Computed values

CaBe2Ge2-type LaNi$_2$As$_2$ by r2SCAN => shear elastic modulus 58 GPa, modulus of elasticity 151 GPa
1T-TaSe$_2$ by r2SCAN => shear elastic modulus 22 GPa, modulus of elasticity 53 GPa
triclinic GdZr$_6$TaO$_{16}$ (space group P1) by r2SCAN => shear elastic modulus 91 GPa, modulus of elasticity 230 GPa
orthorhombic Y$_3$BO$_6$ (space group Pnma) by r2SCAN => shear elastic modulus 60 GPa, modulus of elasticity 158 GPa
orthorhombic Sb$_4$TeSe$_5$ (space group Pmn2$_1$) by r²SCAN+rVV10 => shear elastic modulus 13 GPa, modulus of elasticity 35 GPa
cubic CoS (space group F-43m) by PBEsol => shear elastic modulus 18 GPa, modulus of elasticity 51 GPa
tetragonal VNi$_{12}$AuZn$_2$ (space group I4/mmm) by r2SCAN => shear elastic modulus 86 GPa, modulus of elasticity 226 GPa
orthorhombic LuNiB$_4$ (space group Pbam) by r2SCAN => shear elastic modulus 155 GPa, modulus of elasticity 374 GPa
orthorhombic W$_2$NiRhB$_2$ (space group Pmn2$_1$) by r2SCAN => shear elastic modulus 157 GPa, modulus of elasticity 407 GPa
orthorhombic Nd$_2$Se$_3$ (space group Pnma) by r2SCAN => shear elastic modulus 35 GPa, modulus of elasticity 88 GPa
rhombohedral PbBi$_2$S$_4$ (space group R-3m) by r2SCAN => shear elastic modulus 17 GPa, modulus of elasticity 41 GPa
monoclinic Dy$_2$Ru$_2$GaSi$_3$ (space group P2$_1$/m) by r2SCAN => shear elastic modulus 79 GPa, modulus of elasticity 196 GPa
trigonal Ba$_2$Sc$_{10}$Mg$_6$Zr$_{14}$SiC$_{19}$ (space group P-3m1) by r2SCAN => shear elastic modulus 56 GPa, modulus of elasticity 138 GPa
triclinic Co$_2$Mn$_4$O$_{11}$ (space group P-1) by r2SCAN => shear elastic modulus 140 GPa, modulus of elasticity 348 GPa
Rh3Te8 (space group R-3) by r2SCAN => shear elastic modulus 47 GPa, modulus of elasticity 113 GPa
tetragonal CaNi$_4$Sb$_2$ (space group I4/mcm) by r2SCAN => shear elastic modulus 34 GPa, modulus of elasticity 95 GPa